Simulation summary

Compound & Space group & Case & Functional & Volume [Å3/atom] \\
\hline
Cr$_2$Ga$_3$Si & P4mm & - & r²SCAN & 15.5 \\
YMo$_5$ & P2$_1$/m & - & r²SCAN & 18.1 \\
Ta$_3$Mo$_4$C$_3$ & I4/mmm & ISPIN = 1 & r²SCAN & 13.0 \\
GaAsSe & Pm & - & r²SCAN & 26.1 \\
Si$_2$O$_3$ (disilicon trioxide) & R-3c & - & r²SCAN & 15.3 \\
Mo$_4$Te$_3$ & Pmm2 & - & r²SCAN+rVV10 & 22.2 \\
LaV$_3$O$_6$ & P2$_1$/c & - & r²SCAN+U & 11.6 \\
HfZrCo$_4$Si$_2$ & P2$_1$/m & ISPIN = 1 & r²SCAN & 13.2 \\
Ni3AlSn & P2/m & - & r²SCAN & 13.3 \\
Mg$_2$WFe & P4/nmm & - & r²SCAN & 18.1 \\
Cr₂ZrGeS₆ & Fdd2, #43 & - & r²SCAN+rVV10 & 19.7 \\
NiCoSnS4 & P3m1 & - & r²SCAN+rVV10 & 19.7 \\